Simulation summary

[PBEsol on HSE06 geometries] zinc blende GaAs (F4̄3m), tellurium replacing arsenic complexed with antisite arsenic on the gallium sublattice, charge 0, spin 1/2, about C3v symmetry, nucleus: As with 3 Ga at 2.44 to 2.45 Å and 1 As at 2.51 Å, 2.51 Å from the atom with the most spin, mean of 3 alike (remark: the isotropic part lacks core polarization; in a test radical the isotropic part was over 25% off the all-electron value): ⁷⁵As isotropic hyperfine coupling constant a_iso = 87.9 MHz, ⁷⁵As anisotropic HFCC (A∥ − A_iso)/2 = 23.0 MHz